DFT results

* Pr2ScMoO6 [P21/c]: DFT-r2SCAN (remark: 4f moments left out) magnetization M 0.00 Bohr magnetons per atom